Calculated properties

As measured, unstrained Fe (γ (fcc)) has an ordered moment of 0.7 μB (for Fe, precipitates in fcc copper, 1.5-4.6 K, neutron diffraction). When elemental iron in Fm-3m (+4.5% biaxial strain in the (110) plane) is calculated with PBE, the electronic density of states near the Fermi level (within about 0.2 eV) is 1.125 states/eV per atom, the average vF is 3.123 10⁵ m/s, the spin polarization around the Fermi energy is -66.81 % and the highest spin moment of any atom is 2.595 μB.
We ran r2SCAN+SOC on AlAsIn2Sb2 in P3m1 (+0.8% biaxial strain in the (0001) plane) and found that its calculated energy gap is 0.0 eV.